At the transition-state theory on rev-vdW-DF2//r²SCAN+rVV10 level, (ethylcyclopentadienyl)(pyrrolyl)ruthenium adsorbed on methylated a-SiO₂ representing SiOCH, with surface densities of 2.8 nm⁻² for Si-CH₃ and 1.4 nm⁻² for OH (1.45 nm² cell) (remark: not checked against measurements; one patch of a glass that a learned potential made; the slab may have a lower form) shows an activation energy of non-dissociative desorption at 250 °C (Arrhenius) of 0.92 eV, a log10 of the rate constant for non-dissociative desorption in s⁻¹ at 150 °C of 7.5, a log10 of the rate constant for non-dissociative desorption in s⁻¹ at 250 °C of 9.6, a log10 of the rate constant for non-dissociative desorption in s⁻¹ at 350 °C of 11.0 and a log10 of the rate constant for non-dissociative desorption in s⁻¹ at 450 °C of 12.0.